Simulation summary

LDA on PBEsol geometries predicts that randomly placed interstitial H atoms in CuAl2 (I4/mcm) (6.2 per 100 lattice sites) has a density of states at the Fermi level of 0.30 states/(eV atom).
DFT-PBEsol gives Ru₅₄Ta₃₆N₁₀ as a non-crystalline solid (melt-quenched) (remark: a learned potential made the glass) a density of 13.9 g/cm³.
DFT-r2SCAN gives the point defect Siᵢ in 4H-silicon carbide (net spin 0 μB at charge +4 and 1 μB at charge +3, in a metastable form at charge +3) (remark: one charge is never the lowest (negative U); an unsure charge correction; the carrier changes its orbital on the way; such barriers missed their lab check, and real ones can be far lower) a classical capture barrier from the configuration-coordinate curves (hole capture at charge +3) of 0.49 eV.
r2SCAN-D4/SMD//B3LYP-D4 gives the aqueous NH₂OH + Si(OH)₃(OB(OH)₂) reaction that gives B(OH)₂(ONH₂) + Si(OH)₄ (undissociated molecules at 1 mol/L in pure water, no explicit solvent) (remark: checked against only a few measurements) a Gibbs energy of reaction at 25 °C of -6.2 kJ/mol.
LAK on r2SCAN geometries predicts that a Zn atom (bonded to 6 O at 1.98 to 2.38 Å) in amorphous In-Ga-Zn-O (In:Ga:Zn = 2:1:3) (defect-free, quenched sample 2) (remark: such values missed their lab check; a learned potential made the glass) has a quadrupole coupling C_Q of ⁶⁷Zn of 19.5 MHz.
r2SCAN with HSE06 band edges predicts that the point defect P_F in trigonal yttrium oxyfluoride (remark: the host's gap may be too narrow) has a transition level above valence band (+2/0) of 3.43 eV and a transition level below conduction band (+2/0) of 3.21 eV.
PBE0-D3(BJ)//ωB97X-D3(BJ) gives the dipolar dissociation (DD) channel e⁻ + YI₂(OH) → I⁻ + [YI(OH)]⁺ + e⁻ (gas phase) (remark: not checked against measurements) a thermochemical threshold energy at 0 K of 6.97 eV.
HSE06-D3(BJ)//r2SCAN+rVV10 gives the reaction N-H* + Hf(MeCp)2Me2 → N-Hf(MeCp)2Me* + CH4 (Hf(MeCp)2Me2 = dimethylbis(methylcyclopentadienyl)hafnium) at a full inhibitor layer of acetic acid (bound by AcOH + NH2* → C2H3O2* + NH3; 4.3 per nm²) on amorphous Si₃N₄ with surface densities of 4.3 NH₂ and 4.3 NH per nm² (1.16 nm² cell) (remark: not checked against measurements; its edge-sharing tetrahedra may be unusually reactive; one patch of a glass that a learned potential made; the slab has a lower form) a transition-state energy (relative to the separated reactants) of 1.79 eV, an activation barrier (from the adsorbed state) of 2.77 eV and a shift of the transition-state energy by the inhibitor (inhibited less uninhibited surface, each at its best site) of 1.81 eV.
r2SCAN+rVV10//rev-vdW-DF2 gives Al(CH₃)₂* + ScBr₃* -> Al(CH₃)₂Br* + ScBr₂* on Al/Sc-terminated Al₃Sc (111) (remark: the same calculation in rev-vdW-DF2 missed its lab check; the saddle is only one stage's, and another may be higher; a lower path, on which other bonds change too, may exist; DFT didn't follow the whole path) an activation barrier from the separately adsorbed reactants of 1.17 eV.
rev-vdW-DF2 gives CH₃NH₂_ads → CH₃NH_ads + H_ads on silicon-terminated NiSi₂(111) (remark: not checked against measurements) a reaction energy (each species adsorbed separately) of -0.19 eV.
B3LYP-D4/C-PCM predicts that the intermediate in the aqueous oxidation of the Si-Ge bond of Si(OSiH3)2(GeH3)-GeH3 (a cluster model of SiGe under its native oxide) by HO2⁻ (3 further explicit waters, etchant at 1 mol/L, multistep oxidation; at this point: adduct) has a Si-Ge distance (bond to the leaving group) of 2.411 Å.
r2SCAN on r2SCAN+rVV10 geometries predicts that a surface Ir atom (bonded to 9 Ir, and to Cl and Ti of the adsorbate; 0.1 Å above the adsorbate-free surface's top heavy atom) beside the adsorbed product of the step TiCl3* → TiCl2* + Cl* (earlier: TiCl4 dissociates at its bond to Cl) on clean (111) surface of iridium (coverage 0.98 per nm²) (remark: the product may have lower forms) has a Bader charge of Ir (ground state) of 0.01 e and a Bader charge of Ir (with the core hole, counting its charge) of -0.14 e.
rev-vdW-DF2 predicts that the surface reaction CHOH* → COH* + H* on the Si-terminated PtSi(011) surface (axes b < a < c) has a C-H distance in the transition state (breaking bond) of 1.77 Å, a magnitude of the transition state's imaginary frequency (rigid slab) of 984 cm-1, a net Bader charge on the adsorbate in the transition state of -0.96 e and a zero-point correction to the forward barrier of -0.17 eV.
harmonic transition-state theory on optB88-vdW//rev-vdW-DF2 gives CH₃CH_ads → CH₃C_ads + H_ads on silicon-terminated NbSi₂(101̄2) (remark: the same calculation in rev-vdW-DF2 missed its lab check on barriers) a log10 of the forward rate constant in s⁻¹ (200 °C) of 8.6, a log10 of the forward rate constant in s⁻¹ (300 °C) of 9.4, a log10 of the forward rate constant in s⁻¹ (400 °C) of 10.0 and a log10 of the backward rate constant in s⁻¹ (300 °C, per site at unit coverages) of 6.9.
transition-state theory on rev-vdW-DF2//r2SCAN+rVV10 (no better than guessing on published processes) gives the initial uptake of MoCl5 after the inhibitor butyl(dimethylamino)dimethylsilane (100 Pa; a full layer wherever it stays) on pristine Mo(110) compared to a-SiO₂ with a surface OH density of 4.1 per nm² (precursor at 10 Pa) (remark: this method missed its lab check on sticking probabilities; first steps on ideal surfaces, not a film's selectivity; one patch of a glass that a learned potential made; the slab has a lower form; this approach missed its lab check on selectivity; uptake on Mo(110) is rough; uptake on SiO2 is rough) a log10 of the uptake rate on Mo(110) over that on SiO2 (250 °C) of 11.2 and a log10 of the uptake rate on Mo(110) over that on SiO2 (400 °C) of 9.7.
r2SCAN+rVV10 with HSE06 band edges gives Al on W's site in 2H-WSe2 (P63/mmc) (remark: the carriers may be the host's own; such peaks were too low in GaN; this method missed its lab check on levels) an emission peak if radiative (electron capture at charge 0) of 0.88 eV.
ωB97M-V//ωB97X-D3(BJ) predicts that the gas-phase dissociative ionization e⁻ + ZnHMe → ZnMe + H⁺ + 2 e⁻ (remark: not checked against measurements) has a thermochemical threshold energy at 0 K of 16.86 eV.
CCSD(T)//ωB97X-D3(BJ) predicts that the gas-phase dissociative ionization e⁻ + AlH2(NMe2) → AlH(NMe2)⁺ + H + 2 e⁻ (remark: not checked against measurements) has a thermochemical threshold energy at 0 K of 10.31 eV.
LAK gives Sc₅Sn₃ (P6₃/mcm, No. 193) (r2SCAN structure) a mean Fermi velocity of 2.17 ×10⁵ m/s.
rev-vdW-DF2//r2SCAN+rVV10 gives the reaction MoCl5 → MoCl4* + Cl* at a full inhibitor layer of butanethiol (bound by BuSH → C4H9S* + ½ H2; 5.7 per nm²) on bare ruthenium(0001) (1.57 nm² cell) (remark: not checked against measurements; the inhibitors move aside, over an unknown barrier) a reaction energy (from the separated reactants to the adsorbed products) of -1.22 eV.
harmonic transition-state theory on RPBE//rev-vdW-DF2 predicts that SiH₃OC(CH₃)(CHC(CH₃)(O))* → acac* + SiH₃* on Rh(111) (acac: acetylacetonate) (remark: the barrier may be far too high, as the path may not begin at the reactant's lowest pose; it probably has a faster way to split; no saddle was found on the path; a reactant or product has no intact minimum; further bonds break past the saddle) has a log10 of the reaction probability per collision from the gas (300 °C) of -8.4.
r2SCAN+rVV10 gives Y-doped wurtzite Al₀.₇₅Sc₀.₂₅N with Y on 16.7% of cation sites ((0001) film at -2% biaxial strain, one quasi-random Al28Sc12Y8N48 cell, uniform polarization reversal through the layered hexagonal structure) (remark: not checked against measurements) a switching barrier of 356.4 meV per formula unit and an energy of the reversed state relative to the start, with the dopants left in place of -3.1 meV per formula unit.
DFT-PBEsol gives a (001)-oriented rock-salt MgO/BeO superlattice (4 and 2 cation planes in turn, stress-free, space group Pmn21) (remark: not checked against measurements; the rock-salt cell is probably only metastable) a theoretical band gap of 4.29 eV.
RPBE//r2SCAN+rVV10 predicts that the reaction H(surface) + 1/2 F2(g) → F(surface) + 1/2 H2(g) on Si(111), H-capped at every top Si atom, with F in place of 2.6 H per nm² (1.15 nm² cell) (remark: r2SCAN+rVV10 missed its lab check on metals) has a mean reaction energy (from zero up to this coverage) of -3.54 eV.
PBEsol + a wind-force scattering model gives the jump of one solute Cu atom into a neighboring Au vacancy in gold (Fm3̄m, No. 225) (2.92 Å jump with fractional vector 0, 0.5, 0.5) (remark: the same calculation in r2SCAN missed its lab check) an electron-wind coefficient K, the wind's effective charge times the resistivity (negative if pushed along the electron flow) (current along the jump) of -33 μΩ cm.
DFT-r2SCAN predicts that V_O defect in amorphous In-Ga-Zn oxide, In/Ga/Zn = 1/1/4 (mean over sites, Fermi level at the conduction band minimum, against ½O2) (remark: a learned potential made the glass; not checked against measurements) has a formation energy (charge +2) of 3.21 eV.
LAK on r2SCAN geometries predicts that an H atom (neighbours Ga at 1.58 Å (which has 3 O), Ga at 1.86 Å (4 O); nearest O at 2.42 and 2.44 Å) at interstitial H (charge -1; as H on metal; nearest metals Ga at 1.6 Å, Ga at 1.9 Å, Ga at 2.6 Å, Zn at 2.7 Å and Zn at 3.2 Å) in amorphous Ga-Zn-O with Ga:Zn = 2:1 (remark: such values missed their lab check, which had only other elements; a learned potential made the glass; usually not the lowest form at this charge) has a quadrupole coupling C_Q of ²H of 0.088 MHz and a field-gradient asymmetry η of 0.26.
r2SCAN+rVV10 predicts that Hf(NEtMe)4 adsorbed on bare RuO2(110) (coverage 0.85 per nm², intact) (remark: partly dissociated, with a bond stretched by over 18%; the slab's magnetism is unchecked; the slab's magnetism is probably much exaggerated; at best metastable, as a reacted form is lower in r2SCAN+rVV10) has a deformation energy of the surface of 0.94 eV, a deformation energy of the adsorbate of 3.59 eV, an interaction energy of the deformed adsorbate and surface of -8.11 eV and a nonlocal dispersion term of the adsorption energy of -1.45 eV.
scalar-relativistic LDA predicts that a pair of neutral Ga and Bi atoms in vacuum (lowest electronic state found, relative to the separate atoms) (remark: not checked against measurements; lacks spin-orbit coupling, which matters here) has an interaction energy (1.8 Å apart) of 3.464 eV, an interaction energy (2 Å apart) of -0.170 eV, an interaction energy (2.2 Å apart) of -1.527 eV and an interaction energy (2.4 Å apart) of -2.204 eV.
optB88-vdW//rev-vdW-DF2 gives SiH₂F* ⟶ SiH₂* + F* at the Si-terminated (011) facet of RhSi (MnP structure type, lattice constants b < a < c) (remark: not checked against measurements) a reaction energy (each species adsorbed separately) of -0.27 eV.
BEEF-vdW on rev-vdW-DF2 geometries predicts that an ordered monolayer of the alkyne C10H18 (R-C≡CH → RCC* + ½ H2, R = octyl) on (110) face of bare molybdenum (remark: not checked against measurements; a small difference, which magnifies errors) has a reaction energy per added molecule (on going from 3.58 to 4.09 per nm², negative if favourable) of -3.2 eV and a reaction energy per added molecule (on going from 4.09 to 4.77 per nm², negative if favourable) of -2.6 eV.
transition-state theory on HSE06-D3(BJ)//r2SCAN+rVV10 gives the reaction Zn(CH3)2(g) → ZnCH3* + CH3* (dissociative adsorption) at the two atoms of one dimer (bare As and bare As) on clean β2(2×4)-reconstructed GaAs(001) (the dimer is a top one, 2.55 nm² cell) (remark: r2SCAN+rVV10 missed its lab check on barriers; a lower path may exist) a log10 of the rate of crossing the barrier in s⁻¹ (from the gas at 1 Torr, per free site, 400 °C) of -6.8, a log10 of the rate of crossing the barrier in s⁻¹ (from the gas at 1 Torr, per free site, 550 °C) of -5.1, a log10 of the rate of crossing the barrier in s⁻¹ (from the gas at 1 Torr, per free site, 700 °C) of -3.9, a log10 of the rate constant of crossing the barrier in s⁻¹ (from the adsorbed state, 400 °C) of -0.4, a log10 of the rate constant of crossing the barrier in s⁻¹ (from the adsorbed state, 550 °C) of 2.0 and a log10 of the rate constant of crossing the barrier in s⁻¹ (from the adsorbed state, 700 °C) of 3.6.